{"formula": "In2Ag2GeS6", "sg": "Cc, #9", "xc": "r2SCAN", "remark": "signs depend on the cell's orientation", "r11^ion [pm/V]": -1.83, "r42^ion [pm/V]": -1.20, "r53^ion [pm/V]": 0.85, "r31^ion [pm/V]": 0.67, "r23^ion [pm/V]": -0.34, "r13^ion [pm/V]": -0.62}
{"formula": "ZnSr2SbP", "sg": "Cmc21, #36", "case": "600 K", "xc": "r²SCAN+rVV10", "lattice thermal conductivity κL of an individual 100 nm crystallite along the a axis [W/(m·K)]": 1.4, "lattice contribution to the thermal conductivity along b within one grain of size 100 nm [W/(m·K)]": 0.61, "c-axis lattice thermal conductivity of a single 100 nm grain [W/(m·K)]": 0.73}
{"formula": "Bi2SrBaO6", "sg": "P21, #4", "case": "conduction electrons", "xc": "r²SCAN with spin–orbit coupling", "remark": "The undoped crystal's own electrons and holes change the coefficient by 10 μV/K or more up to 10¹⁸ per cm³ at 600 K and up to 10¹⁹ at 900 K, and the second set's often at heavier doping and lower temperature too. Those values hang on the gap, and on giving electrons and holes the same relaxation time. r2SCAN usually makes a gap too narrow. HSE06 gives these bands a gap of 1.00 eV", "thermopower at 300 K for a doping level of 1e+18 cm⁻³ [μV/K]": -373, "thermopower at 300 K for a doping level of 1e+19 cm⁻³ [μV/K]": -190, "thermopower at 300 K for a doping level of 1e+20 cm⁻³ [μV/K]": -82, "thermopower at 300 K for a doping level of 1e+21 cm⁻³ [μV/K]": -33}
{"formula": "ordered Sc0.25Al0.75N", "sg": "Cm, #8", "xc": "r2SCAN", "binding energy Eb of the Frohlich hole polaron [meV]": 273, "binding energy Eb of the Frohlich electron polaron [meV]": 71}
{"formula": "zinc diselenite (ZnSe2O5)", "sg": "Pbcn, #60", "xc": "r2SCAN", "frequency of the most intense IR-active phonon [cm⁻¹]": 703, "IR intensity of the most intense mode [km/mol]": 960, "infrared intensity sum [km/mol]": 5285, "largest ωLO among the polar modes [cm⁻¹]": 895}
{"formula": "SrBa2Te3", "sg": "P-3m1, #164", "case": "300 K", "xc": "r²SCAN+rVV10", "phonon frequency at which cumulative κ_lat reaches 50% of the total [cm⁻¹]": 52, "phonon frequency at which cumulative κ_lat reaches 90% of the total [cm⁻¹]": 88}
{"formula": "Sr3Ga3Ge2TaO14", "sg": "P321", "case": "at 600 K", "xc": "r2SCAN", "phonon frequency at which cumulative κ_lat reaches 50% of the total [cm⁻¹]": 51, "phonon frequency at which cumulative κ_lat reaches 90% of the total [cm⁻¹]": 321}
{"formula": "Mg2BO3F", "sg": "Pnma, #62", "case": "600 K", "xc": "r2SCAN", "lattice thermal conductivity κL of an individual 100 nm crystallite along the a axis [W/(m·K)]": 3.9, "lattice contribution to the thermal conductivity along b within one grain of size 100 nm [W/(m·K)]": 5.7, "c-axis lattice thermal conductivity of a single 100 nm grain [W/(m·K)]": 3.5}
{"formula": "SrCr4Se8", "sg": "R-3m", "xc": "r²SCAN+rVV10", "phonon contribution to the Helmholtz free energy (T = 50 K) [meV/atom]": 28, "phonon contribution to the Helmholtz free energy (T = 100 K) [meV/atom]": 24, "phonon contribution to the Helmholtz free energy (T = 200 K) [meV/atom]": 3, "phonon contribution to the Helmholtz free energy (T = 298 K) [meV/atom]": -29, "phonon contribution to the Helmholtz free energy (T = 600 K) [meV/atom]": -171, "phonon contribution to the Helmholtz free energy (T = 1000 K) [meV/atom]": -418}
{"formula": "Nb4BaO11", "sg": "P6322, #182", "xc": "r2SCAN", "clamped-ion dielectric permittivity ε(∞)": 5.72, "RI": 2.39, "birefringence Δn": 0.080, "sub-bandgap reflectance": 0.168, "electronic part of the polarisability (αel) [Å³ per formula unit]": 31.6, "largest ωLO among the polar modes [cm⁻¹]": 854}
{"formula": "RuBaO4", "sg": "P21/c, #14", "xc": "r2SCAN", "remark": "without LO-TO splitting", "highest phonon wavenumber at q = 0 (without LO–TO splitting) [cm⁻¹]": 858}
{"formula": "Al4CdAs4S", "sg": "R3m, #160", "case": "600 K", "xc": "r2SCAN", "median phonon group velocity (heat-carrying modes, minimum-κ direction) [km/s]": 2.0, "median relaxation time τ of the heat carriers in the most thermally resistive direction [ps]": 39}
{"formula": "AgLa3SiS7", "sg": "P63, #173", "xc": "r2SCAN", "remark": "signs depend on the cell's orientation", "piezoelectric stress coefficient e14 [C/m²]": -0.12, "piezoelectric stress coefficient e15 [C/m²]": -0.22, "piezoelectric stress coefficient e31 [C/m²]": -0.36, "piezoelectric stress coefficient e33 [C/m²]": 0.39}
{"formula": "SrZnAsF", "sg": "P4/nmm", "case": "electrons", "xc": "r²SCAN with spin–orbit coupling", "remark": "The undoped crystal's own electrons and holes change the coefficient by 10 μV/K or more up to 10¹⁸ per cm³ at 900 K, and the second set's often at heavier doping and lower temperature too. Those values hang on the gap, and on giving electrons and holes the same relaxation time. r2SCAN usually makes a gap too narrow. HSE06 gives these bands a gap of 1.42 eV", "thermopower at 900 K for a doping level of 1e+18 cm⁻³ [μV/K]": -496, "thermopower at 900 K for a doping level of 1e+19 cm⁻³ [μV/K]": -319, "thermopower at 900 K for a doping level of 1e+20 cm⁻³ [μV/K]": -135}
{"formula": "AuAsO4", "sg": "I-4, #82", "xc": "r2SCAN", "total (electronic + ionic) dielectric constant": 6.8}
{"formula": "wurtz-kesterite SnZnLi2Se4", "xc": "r2SCAN", "total (electronic + ionic) dielectric constant": 8.0}